At the r2SCAN+rVV10//rev-vdW-DF2 level, the elementary step SiClCH2CHCH2* → SiCH2CHCH2* + Cl* at the Co/Si-terminated (110) surface of CoSi2 (remark: the same calculation in rev-vdW-DF2 missed its lab check; the surface itself rearranges) shows an activation barrier relative to the adsorbed reactant of 0.68 eV.

According to r2SCAN+rVV10, the band of the torsion of OH bonded to Si (the higher in wavenumber of 2 such; one mode per cell) at the reacting site after the step Hf-O-H* + GaMe3 → Hf-O-GaMe2* + CH4 (earlier: HfCl4 binds at O-H and loses Cl as HCl, then H2O replaces the grafted group's Cl with OH, releasing HCl (three times)) on α-cristobalite SiO2(101) with a single-silanol density of 4.9 nm⁻² (cell area 1.6 nm²) (remark: not checked against measurements; the product may have lower forms) has an infrared intensity per cell for polarization perpendicular to the surface of 5.0 km/mol.

At the r2SCAN-D4/SMD//B3LYP-D4 level, the aqueous cleavage of the Si-O bond of Si(OH)3-OSO2OH (a cluster model of SiO2 in sulfuric acid) by HO2⁻ (keeping its O-O bond) (3 additional explicit H₂O, etchant at 1 mol L⁻¹, associative reaction path) (remark: this method missed its lab check) shows a ΔGRC relative to isolated reactants (T = 25 °C) of -127.3 kJ mol⁻¹, a relative Gibbs energy of TS1 (Si-O formation, 25 °C, separated reactants taken as zero) of -87.7 kJ mol⁻¹, a Gibbs free energy of the first intermediate (adduct) relative to the separated reactants at 25 °C of -93.5 kJ mol⁻¹, a Gibbs free energy change from the isolated reactants to the second transition state (involving 2 H transfers) at 25 °C of -94.8 kJ mol⁻¹, a Gibbs energy ΔG of the 2nd intermediate (addition complex) relative to the infinitely separated reactants at 25 °C of -94.9 kJ mol⁻¹ and a ΔG(separated reactants → Si-O cleavage TS3) at 25 °C of -83.8 kJ mol⁻¹.

According to r2SCAN-D4/SMD//B3LYP-D4, aqueous-phase Si–Si bond scission by water (aided by H3PO4) in the SiHF2-SiH3 cluster model of Si (with 3 extra explicit water molecules and 1 M etchant, via an associative route other than the lowest route identified) (remark: this method missed its lab check) has a ΔG‡ at 25 °C (maximum rise in G from the reactants or any prior minimum) of 95.1 kJ mol⁻¹.

According to rev-vdW-DF2, the band of the symmetric La-O stretch of OH bonded to Hf and two La (mixed with the skeletal bend at Hf bonded to three Cl and three O; one mode per cell) at the reacting site after the step O-H* + HfCl4 → O-HfCl3* + HCl on hydroxylated h-La2O3(0001) (10.0 OH nm⁻²) (cell area 1.2 nm²) (remark: not checked against measurements; one of several forms of this termination; the product may have lower forms; less sure, as it couples to atoms that were held) has an infrared intensity per cell for polarization perpendicular to the surface of 7.7 km/mol.

According to r2SCAN on HSE06 geometries, Zn on Sn's site next to Zn on Sn's site in rutile SnO2 (space group P42/mnm) (charge -3, spin 1/2, about Cs symmetry, nucleus: Zn with 6 O at 2.05 to 2.21 Å, part of the defect, 2.21 Å from the atom with the most spin) (remark: the isotropic part lacks core polarization) has an isotropic hyperfine coupling constant of ⁶⁷Zn of -8.73 MHz and a ⁶⁷Zn dipolar hyperfine coupling T (A∥ = a_iso + 2T) of -0.49 MHz.

At the PBE0-D3(BJ)/SMD//B3LYP-D4 level, the aqueous cleavage of the Si-H bond of Si(OH)-H on an edge of a ten-atom cage cut from silicon and capped with H, as on a (100) face (a cluster model of silicon) by acid hydrolysis with H3O⁺ (3 further explicit waters, etchant at 1 mol/L, direct path with no adduct) (remark: this method missed its lab check; probably too high, as the hydronium must stay beside the bond) shows a ΔG‡ at 25 °C (maximum rise in G from the reactants or any prior minimum) of 111.6 kJ mol⁻¹ and a log₁₀(k_TST/s⁻¹) per bond (25 °C, [etchant] = 1 M) of -6.8.

According to HSE06, an N dangling-bond site backed by two Si with H added, close to the Si3N4/polar-GaN interfaces (1.8 Å deep in a-Si3N4 on N-face GaN (000-1), interface 2) (remark: one site in one model; a lower structure may be missing; a form with H as a separate proton is probably lower; not checked against measurements) has a H dissociation energy to an interstitial site 1.8 Å into a-Si3N4, EF at the GaN VBM (positive if bound) of -1.06 eV.

According to HSE06, the Zn–N complex (Zn(Ga)–N(O)) in InGaZnO4 (space group P2/m) (with an ordered cation distribution, O site with local environment 2 Ga + 2 Zn, mean neighbour distance 1.99 Å, net spin moment 2 μB when the charge is +2 and 1 μB when it is +1, in a metastable geometry when it is +2) (remark: one charge is never the lowest (negative U)) has a generalized coordinate change ΔQ, charge states +2/+1 of 4.63 amu^½ Å and a maximum ionic displacement between the +2 and +1 charge states of 0.40 angstrom.

According to r2SCAN+rVV10, the etch step (*N)2(*NH)Si(CH3) + HF(g) + H2O(g) → (*N)2(*NH)SiF + CH4(g) + H2O(g) (HF replacing CH3, with H2O as the proton's relay) on β-Si3N4(0001) surface with 6.0 NH2 groups and 6.0 NH groups per nm² (1.50 nm² surface cell) (remark: this method missed its lab check on barriers; a proton is already shared or passed in the adsorbed state) has a forward barrier from the adsorbed state of 2.06 eV.

At the r2SCAN+rVV10 level, the reaction GeH4(g) → GeH3* + H* (dissociative adsorption; GeH3 goes to the C atom and H to the Si atom) at two bonded surface atoms (bare Si and bare C) on (11-20)-oriented 4H-SiC with an otherwise H-saturated surface (1.07 nm² supercell) (remark: charges from the smooth valence density) shows a total Bader charge of the atoms that came from the gas, at the transition state of -0.09 e and a Q_Bader (gas-derived atoms, adsorbed products) of -0.30 e.

According to r2SCAN+rVV10, the reaction Si2H6(g) + H* → Si2H5* + H2(g) (exchange with a surface group; the molecule's Si atom gives one of its own H atoms to the leaving group, and takes the surface's) at a surface Ge atom on Ge(110):H (1.36 nm² surface cell) (remark: not checked against measurements) has an Ea (relative to the adsorbed state) of 2.10 eV, an apparent activation energy (TS relative to the separated reactants) of 1.88 eV, a barrier for the back reaction of the adsorbed products of 2.28 eV and an Ea,overall incl. desorption (largest energy increase from any state to a later one) of 2.10 eV.

According to PBE0-D3(BJ) on r2SCAN+rVV10 geometries, the reaction S-S + HBr → S-Br + H-S of one molecule with one S-S bond in GeS2 in non-crystalline form (at one 2.06 Å bond picked for a low transition state, with the attacked S bonded to 1 S and 1 Ge, and the leaving S to 2 S at an angle of 107° to the bond) (remark: the same calculation in r2SCAN+rVV10 missed its lab check on reaction energies; a learned potential made the glass) has a reaction energy relative to the gas-phase molecule and the pristine glass (negative = exothermic) of 0.64 eV.

At the RPBE//r2SCAN+rVV10 level, the reaction AlCH3(g) + NH2* → NH(AlH(CH3))* (insertion in a surface bond) at a surface In atom on H/InN(0001), with the reaction site excluded from the H coverage (75% H coverage of the top-layer atoms, H bonded to a neighbouring In, lateral cell area 1.30 nm²) (remark: not checked against measurements; its electronic state is in doubt; the path was followed in a higher electronic state; the surface has already gained unpaired spins; the surface rearranged as it relaxed) shows a reactant adsorption energy (negative if bound) of -2.99 eV.

According to optB86b-vdW, a bilayer of GaSe-type GaInS2 (S-Ga-In-S from the bottom) on GaSe-type GaInS2 (S-In-Ga-S from the bottom) sliding from AbbA BaaB to AbbA CbbC stacking (stacking listed bottom to top, anions in uppercase) (remark: not checked against measurements; this method probably binds layers somewhat too strongly) has an interlayer binding energy (in AbbA CbbC stacking) of 19.09 meV/Å², a barrier to interlayer sliding starting from AbbA CbbC stacking of 19.19 meV per unit cell, a sliding barrier per area (out of AbbA CbbC stacking) of 1.598 meV/Å² and an activation energy for interlayer sliding from AbbA BaaB stacking of 14.69 meV per unit cell.

According to CCSD(T)//ωB97X-D3(BJ), the gas-phase dissociation GaMe2(NEtMe) → GaMe2 + NEtMe (remark: not checked against measurements) has a BDE(0 K) of 3.56 eV.